Calculated properties

| crystal | system | theory | remark | activation free energy at 25 °C (largest rise from the reactants or any earlier minimum) [kJ/mol] | log10(k_Eyring/s⁻¹) per bond at 25 °C with 1 mol/L etchant | dilute-limit log k at 25 °C (k = second-order Eyring rate constant per bond in M⁻¹ s⁻¹) |
|---|---|---|---|---|---|---|
| aqueous cleavage of the Si-Ge bond of SiH-Ge at a corner of a ten-atom cage cut from silicon and capped with H, as on a (111) face, with Si elsewhere (a cluster model of SiGe) by HF2⁻ | 3 extra explicit H2O, [etchant] = 1 M, associative pathway | ωB97M-V/SMD//B3LYP-D4 | this method missed its lab check; rough, as its top isn't a saddle; ωB97M-V's barriers for Ge and SiGe are far above those from measured etch rates | 87.4 | -2.5 | -2.5 |